compound	space group	functional	ΔEf [eV per atom]	expt.
GeSiO4	Cmmm, no. 65	HSE06	-2.2	-
MgSn2Sb2	Cmc21, no. 36	r2SCAN+rVV10	0.0	-
RhPt	R-3m, no. 166	r2SCAN	0.0	-
LiBa3Ca4	R-3m, no. 166	r2SCAN	0.1	-
ScMgAl2	P4/mmm, no. 123	r2SCAN+rVV10	-0.4	-
HgBr2	P-3m1	r2SCAN+rVV10	-0.5	HgBr2 (Cmc21): formation enthalpy = -40.8 kcal/mol (single crystal, 298 K)
Na2Ga2SiP4	P-421m, no. 113	r2SCAN	-0.4	-
Rb2Si4O9	P21/m, no. 11	r2SCAN	-2.8	Rb2Si4O9 (phase not stated): formation enthalpy = -1030 kcal/mol, or -2.978 eV/atom (298 K)